| compound | theory | remark | Schottky barrier height for electrons [eV] | Schottky barrier height for holes [eV] |
|---|---|---|---|---|
| R-3m Bi(01-12) on P21/m TiS3(001) | r²SCAN+rVV10 with HSE06 band edges | this method failed a lab check: a barrier's change between two metals on one substrate | 0.24 | 0.84 |